Simulation summary

According to r²SCAN, RuCo2Ni2Si10 (R3m) (at 3 GPa) has a change in volume of -1.550 %. According to r²SCAN, Ag3Cu3Sn2 (R3m) (at 4.5 GPa) has a change in volume of -3.849 %. At the r²SCAN level, Pd6Si (P4/mmm) (at 2 GPa) shows a change in volume of -1.090 %. At the r²SCAN level, La6InGa (P-6m2) (at 1 GPa) shows a change in volume of -2.349 %. According to r²SCAN, In₆N₄PAs (P3m1, trigonal) (at a pressure of 6 GPa) has a change in volume of -5.277 %. According to HSE, Si₂Ge₃ (R3m, rhombohedral) (at a pressure of 3 GPa) has a change in volume of -3.284 %. At the HSE level, LaLuAl₂O₆ (P4/mmm, tetragonal) (at a pressure of 6 GPa) shows a change in volume of -2.530 %. At the r²SCAN level, Mn2CoGe (F-43m) (at 12 GPa) (remark: doubtful: the cells may be in different spin or electronic states, so their differences needn't come from the stated change) shows a change in volume of -14.58 %.